formula  case  method  remark  ¹⁷O quadrupole coupling constant (C_Q) [MHz]  EFG tensor asymmetry
low-density non-crystalline InGaZnO₄ (mass density 5.24 g/cm³)  O atom (bonded to 1 In and 2 Ga at 1.89 to 2.10 Å), pristine structure from quench run 7  r2SCAN  such values missed their lab check; a learned potential made the glass  5.72  0.11